{"formula": "Ta4GeC3", "sg": "P63/mmc", "xc": "DFT-r2SCAN", "modulus of rigidity [GPa]": 135, "Young's modulus E [GPa]": 346}
{"formula": "MoSn30RbSe32", "sg": "P1", "xc": "r2SCAN+rVV10", "modulus of rigidity [GPa]": 17, "Young's modulus E [GPa]": 42}
{"formula": "SnGe15Si8", "sg": "P-42m", "xc": "DFT-r2SCAN", "modulus of rigidity [GPa]": 58, "Young's modulus E [GPa]": 140}
{"formula": "WSnO4", "sg": "P21/c", "xc": "DFT-r2SCAN", "modulus of rigidity [GPa]": 30, "Young's modulus E [GPa]": 76}
{"formula": "Ca3GeI2", "sg": "C2/m", "xc": "r2SCAN+rVV10", "modulus of rigidity [GPa]": 17, "Young's modulus E [GPa]": 41}
{"formula": "In7GdSe20", "sg": "P21", "xc": "r2SCAN+rVV10", "modulus of rigidity [GPa]": 7, "Young's modulus E [GPa]": 19}
{"formula": "AlCa2LiAs2Se", "sg": "P2/m", "xc": "DFT-r2SCAN", "modulus of rigidity [GPa]": 40, "Young's modulus E [GPa]": 96}
{"formula": "Sn2Sr3Se5", "sg": "P1", "xc": "r2SCAN+rVV10", "modulus of rigidity [GPa]": 22, "Young's modulus E [GPa]": 54}
{"formula": "TiKON", "sg": "Pbca", "xc": "DFT-r2SCAN", "modulus of rigidity [GPa]": 30, "Young's modulus E [GPa]": 78}
{"formula": "AlWO6H3", "sg": "P63", "xc": "r2SCAN+rVV10", "modulus of rigidity [GPa]": 24, "Young's modulus E [GPa]": 63}
{"formula": "Ga2Zr8KSi4As2", "sg": "Cmmm", "xc": "DFT-r2SCAN", "modulus of rigidity [GPa]": 39, "Young's modulus E [GPa]": 103}
{"formula": "YCaSi2", "sg": "Amm2", "xc": "DFT-r2SCAN", "modulus of rigidity [GPa]": 55, "Young's modulus E [GPa]": 132}
{"formula": "ZrTh2O6", "sg": "P-3m1", "xc": "DFT-r2SCAN", "modulus of rigidity [GPa]": 95, "Young's modulus E [GPa]": 248}
{"formula": "Zn3MgO4", "sg": "P63mc", "xc": "DFT-r2SCAN", "modulus of rigidity [GPa]": 44, "Young's modulus E [GPa]": 119}
{"formula": "K9HC13O(OH)8", "sg": "P-1", "xc": "r2SCAN+rVV10", "modulus of rigidity [GPa]": 20, "Young's modulus E [GPa]": 50}
{"formula": "CrB-type SrGe", "xc": "DFT-r2SCAN", "modulus of rigidity [GPa]": 31, "Young's modulus E [GPa]": 74}
{"formula": "CaW4Ru45Os6", "sg": "P3m1", "xc": "DFT-r2SCAN", "modulus of rigidity [GPa]": 191, "Young's modulus E [GPa]": 480}
{"formula": "ScBiO4", "sg": "P2/c", "xc": "DFT-r2SCAN", "modulus of rigidity [GPa]": 37, "Young's modulus E [GPa]": 102}
{"formula": "Bi4LaRb5Te10", "sg": "C2/m", "xc": "r2SCAN+rVV10", "modulus of rigidity [GPa]": 16, "Young's modulus E [GPa]": 41}
{"formula": "ScF3", "sg": "Pnma", "xc": "DFT-r2SCAN", "modulus of rigidity [GPa]": 56, "Young's modulus E [GPa]": 140}
{"formula": "CsCl-type PdSc", "xc": "DFT-r2SCAN", "modulus of rigidity [GPa]": 40, "Young's modulus E [GPa]": 109}
{"formula": "Ni3B4", "sg": "Immm", "xc": "DFT-PBEsol", "modulus of rigidity [GPa]": 85, "Young's modulus E [GPa]": 231}
{"formula": "W2NbO8", "sg": "P212121", "xc": "r2SCAN+U", "modulus of rigidity [GPa]": 58, "Young's modulus E [GPa]": 155}
{"formula": "Mo2NaO5", "sg": "C2/m", "xc": "DFT-r2SCAN", "modulus of rigidity [GPa]": 70, "Young's modulus E [GPa]": 177}